Calculated properties

Within DFT-PBEsol, CsCl-type CoHf is found to have a μ$_{spin}$(Hf) of 0.02 μ_B and a μ$_{spin}$(Co) of 0.31 μ_B.